Calculated properties

| compound | symmetry | case | theory | remark | EA [eV] | expt. |
|---|---|---|---|---|---|---|
| TlFe2S2 | Cmcm | (041) surface, ending in half a plane of Tl over S, from the bulk band edges | r²SCAN | - | 3.61 | - |
| beta-silver gallate | - | (010) face, O-terminated, with AgGa beneath, from the bulk band edges | r²SCAN | - | 5.88 | - |
| AlBeLa$_{3}$S$_{7}$ | P6$_{3}$, #173 | (10$\bar{1}$0) face, terminated by a half layer of Al, with S beneath, from the bulk band edges | HSE06 | - | 2.72 | - |
| hexagonal SrNiO3 | P63/mmc | (11-20) surface, ending in O over SrNiO, from the bulk band edges | r2SCAN+U | - | 4.74 | - |
| YKO$_{2}$ | R$\bar{3}$m, #166 | (10$\bar{1}$1) face, terminated by a half layer of K, with O beneath, from the bulk band edges | HSE06 | - | -1.14 | - |
| rocksalt barium monotelluride | - | (210) face, BaTe-terminated, with BaTe beneath, from the bulk band edges | HSE06 | - | 2.50 | BaTe (cubic, Fm-3m): electron affinity = 1.43 eV (298 K) |
| PtCs$_{2}$H$_{6}$ | Fm$\bar{3}$m, #225 | (111) face, Cs-terminated, with 3 H beneath, from the bulk band edges | HSE06 | - | 0.60 | - |
| BaSbO2Cl | Cmcm | (110) surface, ending in Ba over Cl, from the bulk band edges | HSE06 | - | 0.33 | - |
| Na$_{2}$Se$_{2}$ (disodium diselenide) | P6$_{3}$/mmc, #194 | (0001) face, terminated by a half layer of Na, with Se beneath, from the bulk band edges | HSE06 | - | 2.48 | - |
| FeSeO$_{3}$F | P2$_{1}$/c, #14 | (100) face, O-terminated, with Se beneath, from the bulk band edges | r2SCAN+U | - | 5.60 | - |
| skutterudite Rh$_{2}$Ge$_{3}$Se$_{3}$ | - | (11$\bar{2}$0) face, Se-terminated, with Ge beneath, from the bulk band edges | HSE06 | - | 3.96 | - |
| juangodoyite Na$_{2}$CuC$_{2}$O$_{6}$ | P2$_{1}$/c, #14 | (100) face, NaO-terminated, with O beneath, from the bulk band edges | r²SCAN | - | 4.30 | - |
| NaOH (caustic soda) | P2$_{1}$/m, #11 | (110) face, H-terminated, with NaO beneath, from the bulk band edges | HSE06 | - | -0.53 | - |
| In$_{2}$Sr$_{3}$O$_{6}$ | I4/mmm, #139 | (001) face, O-terminated, with Sr beneath, from the bulk band edges | HSE06 | - | 2.95 | - |
| B-type erbium oxyorthosilicate | - | (20$\bar{1}$) face, O-terminated, with O beneath, from the bulk band edges | HSE06 | 4f levels left out | 1.08 | - |
| AgCuS (copper silver sulfide) | Pnma, #62 | (110) face, Ag-terminated, with Cu$_{2}$S$_{2}$ beneath, from the bulk band edges | r²SCAN | - | 4.37 | - |
| NiCuO$_{2}$ | C2/m, #12 | (110) face, O-terminated, with CuNi beneath, from the bulk band edges | HSE06 | - | 4.60 | - |
| Ni2GaSbO6 | R3 | (11-20) surface, ending in O over O and O, from the bulk band edges | r2SCAN+U | - | 5.67 | - |
| LiBeAs | P4/nmm | (001) surface, ending in Li over As, from the bulk band edges | r²SCAN | - | 1.78 | - |
| SeS (selenium monosulfide) | P1, #1 | (001) face, terminated by a half layer of Se, with S, S, Se and S beneath, from the bulk band edges | r2SCAN+rVV10 | - | 3.72 | - |
| CaAg$_{2}$C$_{2}$O$_{6}$ | R$\bar{3}$, #148 | (01$\bar{1}$5) face, O-terminated, with O and O beneath, from the bulk band edges | HSE06 | - | 3.18 | - |
| Cu3Fe4V6O24 | P1 | (01-1) surface, ending in O over half a plane of Cu2O2 and VO2, from the bulk band edges | r2SCAN+U | - | 5.73 | - |
| PdGd$_{2}$BaO$_{5}$ | P4/mbm, #127 | (101) face, Gd-terminated, with 2 O beneath, from the bulk band edges | r²SCAN | - | 1.61 | - |
| FeSi64 | P-43m | (110) surface, ending in 16 Si over 16 Si and FeSi16, from the bulk band edges | HSE06 | - | 4.40 | - |
| Ca2PO3N | Pnma | (010) surface, ending in O over Ca2PON, from the bulk band edges | HSE06 | - | 0.56 | - |
| SnGeS3 | P21/c | (110) surface, ending in Sn over S, from the bulk band edges | r2SCAN+rVV10 | - | 3.57 | - |
| Rb2KFeF6 | Fm-3m | (110) surface, ending in 2 F over Rb2KFeF2, from the bulk band edges | HSE06 | - | 2.85 | - |
| ErSF | P4/nmm, #129 | (001) face, S-terminated, with Er beneath, from the bulk band edges | r²SCAN | 4f levels left out | 5.18 | - |
| RbLi6(BO3)2F | Pnma, orthorhombic | (100) face, Li4O2 termination above F, from the bulk band edges | r²SCAN | - | -0.38 | - |
| CoC$_{2}$O$_{4}$·2H$_{2}$O | C2/c, #15 | (20$\bar{1}$) face, CoC$_{2}$O$_{4}$-terminated, with 2 H beneath, from the bulk band edges | HSE06 | - | 2.41 | - |
| PbZrO$_{3}$ (lead zirconium oxide) | Amm2, #38 | (010) face, O-terminated, with PbZrO beneath, from the bulk band edges | r²SCAN | - | 1.23 | - |
| MgCo$_{2}$S$_{4}$ (magnesium cobalt sulfide) | Fd$\bar{3}$m, #227 | (110) face, S-terminated, with Co beneath, from the bulk band edges | r²SCAN | - | 5.33 | - |